BaAg2SiSe3S in P1 by r2SCAN and r2SCAN+rVV10 -> highest polar longitudinal frequency 517 cm-1
triclinic ordered Ba₀.₇₅Sr₀.₂₅MoO₄ in P1, no. 1 by r²SCAN -> highest polar longitudinal frequency 915 cm-1
tetragonal SmBi₂O₄Br in P4/mmm, no. 123 by r²SCAN -> highest polar longitudinal frequency 524 cm-1
monoclinic Ba₂Mn₂As₂O in C2/m, no. 12 by r2SCAN and PBEsol+U -> highest polar longitudinal frequency 527 cm-1
La2CuMnO6 in C2/m by r2SCAN+U and HSE06 -> highest polar longitudinal frequency 711 cm-1
tetragonal CaAu₂S₂ in I4₁/amd, no. 141 by r²SCAN -> highest polar longitudinal frequency 378 cm-1
trigonal W₂MoSe₆ in P3m1, no. 156 by r2SCAN and r2SCAN+rVV10 -> highest polar longitudinal frequency 355 cm-1
LaYO2(O2) in Cm by r²SCAN -> highest polar longitudinal frequency 856 cm-1
Ba2Zr6BCl17 in I4/m by r2SCAN and r2SCAN+rVV10 -> highest polar longitudinal frequency 663 cm-1
trigonal Ba₃O₂S in P3̄m1, no. 164 by r²SCAN -> highest polar longitudinal frequency 363 cm-1
orthorhombic Sr₂AlVO₅ in Ima2, no. 46 by r2SCAN+U and HSE06 -> highest polar longitudinal frequency 878 cm-1
orthorhombic NaTa₃O₈ in Ibam, no. 72 by r²SCAN -> highest polar longitudinal frequency 862 cm-1